{"compound": "bismuth hafnium oxide (Bi₁₂HfO₂₀)", "space_group": "I23", "method": "r2SCAN, harmonic", "minimum optical phonon frequency at q = 0 (r2SCAN, imaginary given as negative) [cm^-1]": 42, "highest q = 0 phonon frequency from the analytic part of the r2SCAN dynamical matrix [cm^-1]": 696, "minimum r2SCAN phonon frequency at cell-doubling zone-boundary points (negative if imaginary) [cm^-1]": 28, "frequency of the most unstable phonon mode from r2SCAN (negative, or 0 if all modes are stable) [cm^-1]": 0, "ω_max (r2SCAN) [cm^-1]": 696, "avg. phonon freq. (DFT, r2SCAN) [cm^-1]": 259}
{"compound": "InBO3", "space_group": "P-62c", "method": "r2SCAN, harmonic", "minimum optical phonon frequency at q = 0 (r2SCAN, imaginary given as negative) [cm^-1]": -79, "highest q = 0 phonon frequency from the analytic part of the r2SCAN dynamical matrix [cm^-1]": 1265, "minimum r2SCAN phonon frequency at cell-doubling zone-boundary points (negative if imaginary) [cm^-1]": -18, "frequency of the most unstable phonon mode from r2SCAN (negative, or 0 if all modes are stable) [cm^-1]": -79, "ω_max (r2SCAN) [cm^-1]": 1395}
{"compound": "calcium magnesium platinum oxide (Ca₁₈Mg₅PtO₂₄)", "space_group": "P1̄", "method": "r2SCAN, harmonic", "minimum optical phonon frequency at q = 0 (r2SCAN, imaginary given as negative) [cm^-1]": 86, "highest q = 0 phonon frequency from the analytic part of the r2SCAN dynamical matrix [cm^-1]": 566, "minimum r2SCAN phonon frequency at cell-doubling zone-boundary points (negative if imaginary) [cm^-1]": 68, "frequency of the most unstable phonon mode from r2SCAN (negative, or 0 if all modes are stable) [cm^-1]": 0, "ω_max (r2SCAN) [cm^-1]": 609, "avg. phonon freq. (DFT, r2SCAN) [cm^-1]": 304}
{"compound": "AgHgVO4", "space_group": "C2/c", "method": "r2SCAN, harmonic", "minimum optical phonon frequency at q = 0 (r2SCAN, imaginary given as negative) [cm^-1]": 27, "highest q = 0 phonon frequency from the analytic part of the r2SCAN dynamical matrix [cm^-1]": 867, "minimum r2SCAN phonon frequency at cell-doubling zone-boundary points (negative if imaginary) [cm^-1]": 12, "frequency of the most unstable phonon mode from r2SCAN (negative, or 0 if all modes are stable) [cm^-1]": 0, "ω_max (r2SCAN) [cm^-1]": 920, "avg. phonon freq. (DFT, r2SCAN) [cm^-1]": 310}